Computed values

Formula & Symmetry & Case & Method & Remark & Result & measured \\
\hline
SrPdP & P213 & - & r2SCAN & - & electronic density of states near the Fermi level (within about 0.4 eV) 0.371 states/eV per atom & - \\
UPtAl & P-62m & neutral U on the Pt site (next to 3 Al and 6 U), periodic cell with 27 atoms & PBEsol & - & electronic density of states near the Fermi level (within about 0.4 eV) 1.724 states/eV per atom; spin polarization around the Fermi energy 38.93 %; total spin moment per cell 11.33 μB; maximum local spin moment 1.536 μB & - \\
Hf5ZnSb3 & P63/mcm & neutral Zn interstitial, 36-atom simulation cell, with respect to the elemental phases & optPBE-vdW & doubtful: it includes the strain energy of another functional's geometry & energy of formation 4.60 eV & - \\
ZrTiCoPd & - & (110)-oriented film, thickness ≈ 8 Å, indices referred to the ordered cell, Fe substituted for the outermost Co & HSE06 & - & electronic density of states near the Fermi level (within about 0.2 eV) 0.489 states/eV per atom & - \\
Hf2TaAu(110) slab & P4/mmm & d_slab = 4.7 Å & r2SCAN & - & mean distance to the closest neighbouring atom 2.744 Å; film thickness (nucleus to nucleus) 2.436 Å; shortest interatomic distance d_min 2.719 Å & - \\
zinc blende ZnS & F-43m & - & PET-OMAD-S (machine-learned potential) & - & compression modulus 76 GPa & bulk modulus = 76.5 GPa (sphalerite, isothermal) \\
Sc4NS & C2/m & P atom occupying a S lattice site, on 1 of 6 sublattice sites & PBEsol & - & energy of substitution 1.10 eV & - \\
VMo4Sn & Cmmm & - & MACE-MPA-0 (machine-learned potential) & - & V/N 16.2 Å³/atom & - \\
NiAs-type aluminum phosphide & - & N atom occupying a P lattice site, on 1 of 24 sublattice sites & HSE06 & doubtful: it includes the strain energy of another functional's geometry & energy of substitution 0.06 eV & - \\
TaSn3S8 & C2/m & - & r2SCAN+D3(BJ) & - & average spacing between neighboring layers 5.878 Å & - \\
YScMn2CSi2(010) slab & Cm & d_slab = 5.5 Å & r2SCAN+rVV10 & - & electronic density of states near the Fermi level (within about 0.2 eV) 0.504 states/eV per atom; spin polarization around the Fermi energy 10.00 %; maximum local spin moment 2.856 μB & - \\
paramelaconite (Cu4O3) & - & S atom occupying a Cu lattice site (2-fold site), on 1 of 16 sublattice sites & HSE06 & - & total spin moment per cell 7 μB; maximum local spin moment 0.739 μB & - \\